Computed values

| Crystal | Space group | Case | Theory | Ionization energy [eV] | experiment |
|---|---|---|---|---|---|
| SiSSe | P21/c | sheet, 1 layer | r2SCAN+D3(BJ) | 6.48 | - |
| tetragonal BaO₂ | I4/mmm, #139 | (100) surface, 9.4 Å slab | TASK | 2.88 | - |
| Sc₂S₂Te | Immm, #71 | (010) surface, 7.6 Å slab | HISS | 6.10 | - |
| LiMgH₃ | R3̄, #148 | (112̄0) surface, 9.9 Å slab | GGA-PBEsol | 5.26 | - |
| MgSbSe₂Br | C2/m, #12 | (110) surface, 11.3 Å slab | HSE | 6.20 | - |
| InGaNAs | Cm, #8 | (010) surface, 9.2 Å slab | HSE | 4.74 | - |
| RaO | - | slab model of the (112̄0) surface, ≈12 Å thick, Ra → Sr substitution at the outermost Ra sites | GGA-PBEsol | 2.56 | - |
| ordered In₀.₂Ga₀.₈As₀.₂Sb₀.₈ | Imm2, #44 | (100) surface, 4.3 Å slab | HISS+SOC | 5.50 | - |
| MgTiO₃ | P1̄, #2 | (100) surface, 10.0 Å slab | WC | 5.49 | - |
| In2O3 | R-3 | (11-20) surface, 11.1 Å film | TM | 6.75 | In2O3 (Ia-3): ionisation energy 8.15 eV |
| Rb₂CdZn₂S₄ | C2/m, #12 | (010) surface, 3.9 Å slab | r2SCAN+D4 | 4.57 | - |
| Ga₂AlP₃ | C2, #5 | (100) surface, 11.6 Å slab | DFT-LDA | 5.61 | - |
| ordered Sb₂S₁.₅Te₁.₅ | P2/m, #10 | free-standing 2D crystal, thickness of 3 layers | r2SCAN+D3(BJ) | 4.92 | - |
| BaZnO₂ | Pna2₁, #33 | (010) surface, 11.0 Å slab | r²SCAN | 3.80 | - |
| In5P2As3 | C2 | (100) surface, 14.2 Å film | GGA-PBEsol | 4.76 | - |
| K₂AuCoO₄ | Amm2, #38 | (010) surface, 6.6 Å slab | r²SCAN | 3.41 | - |